[r2SCAN+rVV10] Sn2C3Cl4 (P-3m1): E_f = -0.74 eV per atom